Q: What does LAK on r2SCAN geometries give for an O atom (neighbours Zn at 1.86 Å (which has 3 O), Zn at 1.95 Å (4 O), In at 2.05 Å (5 O); 2.68 Å from the defect) at interstitial H (charge 0; as H on metal; nearest metals Zn at 1.6 Å, In at 2.1 Å, Zn at 3.2 Å, In at 3.5 Å and Ga at 3.6 Å) in amorphous InGaZnO4 of low density (4.75 g/cm³) (remark: a learned potential made the glass; the structure isn't a minimum in HSE06; this form is never the stable one in HSE06)?
A: The net s spin on the atom (in its PAW sphere) is 0.004 electrons and the net p spin on the atom (in its PAW sphere) is 0.135 electrons.